Computed values

Cu2 Pd1 Pt1 (010) surface (C2/m, monoclinic), 4.1 Å thick
functional: DFT-PBE
nearest-neighbor distance averaged over all atoms: 2.580 Å
film thickness t from the outermost nuclear positions: 2.701 Å
shortest interatomic contact: 2.491 Å

InAl3P4 (P3m1)
functional: PET-OMAD-S (machine-learned potential)
formation energy from the elements: -0.46 eV atom⁻¹